Crystal & Symmetry & Case & Functional & Remark & Result \\
\hline
(101) surface of α-cristobalite SiO$_{2}$ bearing 2.4 trimethylsiloxy and 2.4 OH groups per square nanometer & - & F atom (bonded to C of the surface; accepting an H bond from O) of reacted XeF2 (split into Xe (with no bond to the surface), F (on Si) and CH3F (with CH3 from the slab, with no bond to the surface)), coverage 0.61 per nm² & r²SCAN+rVV10 & one of several forms of this termination; other products may be lower & interatomic distance of the F-C bond (adsorbate to substrate) 1.41 Å; d(H···A) of the H-bond accepted from O 1.81 Å; vertical distance above the highest heavy atom of the adsorbate-free surface -1.9 Å \\
gas-phase reaction InH2(OiPr) → InH2(OH) + propene & - & - & transition-state theory on ωB97M(2)//PBE0-D3(BJ) & not checked against measurements & log10 of the high-pressure-limit rate constant in s⁻¹ at 200 °C -14.6; log10 of the high-pressure-limit rate constant in s⁻¹ at 300 °C -9.7; log10 of the high-pressure-limit rate constant in s⁻¹ at 400 °C -6.2 \\
BF adsorbed on Mo(111) & - & - & rev-vdW-DF2 & this method missed its lab check & formation energy E$_{f}$ with respect to gaseous BH$_{3}$, HF and H$_{2}$ -2.56 eV \\
amorphous InGaZnO$_{4}$ quenched at 270 K/ps & - & O atom (bonded to 2 Ga and 2 Zn; 3.97 Å from the defect) at an O vacancy (charge +2; the missing O was bonded to 3 In and 1 Zn; nearest metals In at 1.8 Å, Zn at 2.2 Å, In at 2.4 Å, In at 2.6 Å and Zn at 3.3 Å) & HSE06 on r²SCAN geometries & such values missed their lab check; a learned potential made the glass; includes a lasting rearrangement of the glass & ¹⁷O quadrupole coupling constant (C_Q) -3.21 MHz \\
wurtzite ZnO with Si on 4.17% of the cation sites and compensating vacancies on 4.17% of the cation sites & - & stress-free, one quasi-random Zn44Si2O48 cell & PBEsol & not checked against measurements & longitudinal wave velocity along the c axis at constant electric displacement 6.11 km s⁻¹ \\
aqueous [FeF(H2O)5]²⁺ & - & octahedral, sextet & B3LYP-D4/C-PCM with 12 explicit outer waters & - & average bond distance r(Fe–F) 1.849 Å; average Fe–OH₂ bond length 2.081 Å; number of solute–outer water hydrogen bonds with the solute as donor 10; number of H-bonds accepted by the solute from the outer waters 3 \\
HfZrO4 & P21 & C on Zr's site, an ordered alloy & DD-RSH-CAM & - & d$_{min}$(C–O), q = +4 1.23 Å; displacement of C from the lattice site in charge state +4 1.17 Å; d$_{min}$(C–O), q = +3 1.26 Å; displacement of C from the lattice site in charge state +3 1.31 Å; d$_{min}$(C–O), q = +2 1.26 Å; displacement of C from the lattice site in charge state +2 1.31 Å \\
H-covered Si(001)-(2×1) whose reaction site has one C atom directly underneath & - & reaction Si2H6(g) + H* → SiH3* + SiH4(g) (exchange with a surface group; the molecule's Si atom gives one of its own H atoms to the leaving group, and takes the surface's) at a surface Si atom, 2.36 nm² cell & r²SCAN+rVV10 & - & lower bound on the imaginary frequency of the transition state 78 cm-1 \\
an isolated pair of neutral Cl and Bi atoms & - & lowest electronic state found, head-on collision, by centre-of-mass energy & scalar-relativistic CCSD(T) & not checked against measurements & distance of closest approach at 300 eV 0.877 Å; distance of closest approach at 1000 eV 0.629 Å; distance of closest approach at 3000 eV 0.4378 Å \\
germanium-I & - & Ni$_\text{i}$ defect, neutral, 1e20 defects/cm³ & HSE06 (partly with r²SCAN force constants) + T-matrix and Boltzmann transport & the same calculation in r2SCAN missed its lab check; rough, as an atom is too loosely held to be harmonic & lattice thermal conductivity at 300 K with a boundary scattering length of 20 nm 7.10 W/(m K); lattice thermal conductivity at 300 K with a boundary scattering length of 100 nm 14.0 W/(m K); lattice thermal conductivity at 300 K with a boundary scattering length of 1000 nm 24.7 W/(m K) \\
Pd2Si & P-62m & 0.2 at.% excess Si & r²SCAN + transition-state theory with r²SCAN vibrations & this method missed its lab check on diffusion in compounds; the vibrations may not be converged with the k-points; a lower path may exist; the crystal distorts easily, so it may depend on the cell; may be far off, as the crystal is nearly unstable & lg(D$_{⊥c}$/(cm²/s)) of Si, net-transport non-tracer diffusivity, T = 100 °C -32.3; lg(D$_{⊥c}$/(cm²/s)) of Si, net-transport non-tracer diffusivity, T = 300 °C -21.6; lg(D$_{⊥c}$/(cm²/s)) of Si, net-transport non-tracer diffusivity, T = 400 °C -18.7; in-plane (basal) D$_{0}$ for net mass transport of Si, non-tracer 0.02 cm²/s \\
CN overlayer on Ir(211) & - & 1.09 nm² cell & RPBE//rev-vdW-DF2 & - & average formation energy per adsorbate at a coverage of 0.9 nm⁻², relative to gas-phase CH$_{4}$, NH$_{3}$ and H$_{2}$ 2.32 eV; average formation energy per adsorbate at a coverage of 2.7 nm⁻², relative to gas-phase CH$_{4}$, NH$_{3}$ and H$_{2}$ 2.27 eV; average formation energy per adsorbate at a coverage of 4.6 nm⁻², relative to gas-phase CH$_{4}$, NH$_{3}$ and H$_{2}$ 2.48 eV; average formation energy per adsorbate at a coverage of 5.5 nm⁻², relative to gas-phase CH$_{4}$, NH$_{3}$ and H$_{2}$ 2.59 eV; average formation energy per adsorbate at a coverage of 6.4 nm⁻², relative to gas-phase CH$_{4}$, NH$_{3}$ and H$_{2}$ 2.69 eV; average formation energy per adsorbate at a coverage of 8.2 nm⁻², relative to gas-phase CH$_{4}$, NH$_{3}$ and H$_{2}$ 2.84 eV \\
ordered Na$_{0.5}$Li$_{2.5}$Sn$_{2}$ & R3m, No. 160 & r2SCAN structure & r²SCAN + Boltzmann transport with a constant mean free path & this method missed its lab check & 295 K ordinary Hall coeff. (low field, B along a, − for electrons, + for holes) -12.6 ×10⁻¹⁰ m³/C; weak-field ordinary Hall constant at 295 K for a c-axis field (positive if hole-like) -5.00 ×10⁻¹⁰ m³/C; ordinary Hall coefficient R$_{0}$ in the weak-field limit at 295 K, averaged over directions (negative for electron-like carriers) -10.1 ×10⁻¹⁰ m³/C \\
gas-phase ion-pair dissociation e⁻ + TiF(NH$_{3}$) → Ti(NH$_{3}$)⁺ + F⁻ + e⁻ & - & - & ωB97M-V//ωB97X-D3(BJ) & not checked against measurements; a ground state's spin is unsure & thermodynamic threshold (T = 0 K) 7.93 eV \\
AlN(0001) with 0.75 ML NH$_{2}$ and 0.25 ML NH$_{3}$ together capping every top Al atom & - & Cl atom (in Cl5Si2; bonded to Si; one of 5 alike) of reacted Si2Cl6 (split into Cl5H2NSi2 (with NH2 from the slab, with no bond to the surface) and Cl (on Al)), coverage 1.00 per nm² & r²SCAN ΔSCF on r²SCAN+rVV10 geometries & not checked against measurements; the slab has an unscreened polarization field; other products may be lower & Cl 2p3/2 binding energy shift relative to Cl bonded to Si in gas-phase Si$_{2}$Cl$_{6}$ -1.85 eV; initial-state contribution to the Cl 2p3/2 core-level shift relative to Cl bonded to Si in gas-phase Si$_{2}$Cl$_{6}$ -1.07 eV; final-state contribution to the Cl 2p3/2 core-level shift relative to Cl bonded to Si in gas-phase Si$_{2}$Cl$_{6}$ -0.78 eV \\
Ge(OH)$_{2}$⁻ formation by gas-phase elimination of atomic F from GeF(OH)$_{2}$⁻ & - & - & ωB97M-V//ωB97X-D3(BJ) & not checked against measurements & dissociation energy D_0 5.93 eV \\
stack of 3 H-MoTe$_{2}$ monolayers arranged as AbA CaC AbA & - & sites lettered from the bottom, anions in capitals, in an applied vertical field D/ε0, positive upward, atoms held fixed & rev-vdW-DF2 & not checked against measurements & out-of-plane electronic polarizability per unit area divided by ε_0 (slope of potential step vs. field) 19.19 Å \\
scandium-terminated CrB-type ScSi(010) with an atomically flat, uncontaminated surface & - & cut with its top layer 0.58 Å above the next (Si) layer, primitive surface cell & LAK + Boltzmann transport & the same calculation in r2SCAN missed its lab check on pure metals & surface diffuseness 1 − p (0 = fully specular) 0.037; ⟨Δρ·d⟩ per surface, average over current directions, thick film 1.26 μΩ cm nm; (ρ$_{film}$ − ρ$_{0}$)·t/2 for a thick film with two identical surfaces, j ∥ [001] 1.37 μΩ cm nm; (ρ$_{film}$ − ρ$_{0}$)·t/2 for a thick film with two identical surfaces, j ∥ [100] 1.14 μΩ cm nm; surface diffuseness 1 − p of the unrelaxed structure (0 = fully specular) 0.035; surface-scattering contribution to the resistivity–thickness product per surface, thick-film limit, for fully diffuse scattering (p = 0) 34.38 μΩ cm nm \\
surface reaction H$_{2}$O_ads + I_ads → HI_ads + OH_ads on Si-terminated TaSi$_{2}$(10-12) & - & - & harmonic transition-state theory on rev-vdW-DF2 & this method missed its lab check on barriers & common logarithm of the rate constant of the back reaction in s⁻¹ per site, at 300 °C and unit coverages 10.6 \\
β-Ga$_{2}$O$_{3}$ (001) twin boundary & - & - & HSE06 & not checked against measurements; the cut leaves faces that lie above the crystal's plain ones & work of separation, W$_{sep}$ 2.52 J/m² \\
clean a-HfO$_{2}$ & - & etch step SOCl2(g) → Cl (on 1 Hf) + SOCl (on 1 Hf and 1 O) (SOCl2 breaking its S-Cl bond), 1.19 nm² cell & transition-state theory on RPBE//r²SCAN+rVV10 & not checked against measurements; one patch of a glass that a learned potential made & log10 of the pseudo-first-order rate constant in s⁻¹ per free site, from the gas at 1 Torr and 600 °C -1.3; lg(k/s⁻¹) at 25 °C, reactant already adsorbed 3.8; lg(k/s⁻¹) at 250 °C, reactant already adsorbed 7.3; lg(k/s⁻¹) at 600 °C, reactant already adsorbed 9.2 \\
Si$_{3}$N$_{4}$ (amorphous, 4.3 NH$_{2}$ + 4.3 NH per nm²) & - & Al atom (bonded to 3 C, and to N of the surface) of intact adsorbed AlEt3, coverage 0.86 per nm² & HSE06 ΔSCF on r²SCAN+rVV10 geometries & not checked against measurements; one small patch, and a learned potential made the glass; the surface is metastable, as it has a lower form & shift in Al 2p3/2 binding energy from that of Al bonded to 3 C in triethylaluminium vapour -3.23 eV \\
Ir-Al compound IrAl & Pm-3m, No. 221 & interstitial Cl (Cl$_\text{i}$) diffusion & RPBE on rescaled r²SCAN geometries & not checked against measurements; the real crystal is probably full of vacancies, unlike this ideal one; the small cell strains the interstitial, raising its energy; the small cell strains the saddle, raising its energy & migration barrier for 3D diffusion without ZPE correction 0.53 eV; energy barrier to diffusion in 3D with zero-point vibrational energy from r2SCAN 0.52 eV \\
the first transition state in the aqueous cleavage of the Ge-O bond of Ge(OH)3-OGe(OH)3 (a cluster model of GeO2) by HO2⁻ (keeping its O-O bond) & - & 3 further explicit waters, etchant at 1 mol/L, associative path; at this point: Ge-O forms and H transfer & ωB97M-V/SMD//B3LYP-D4 & - & Ge–O(leaving group) Wiberg bond index 0.73; net atomic charge of the germanium centre from intrinsic atomic orbitals 1.72 e; IAO charge on the leaving O -0.95 e; Wiberg bond index of the forming Ge–O bond 0.24 \\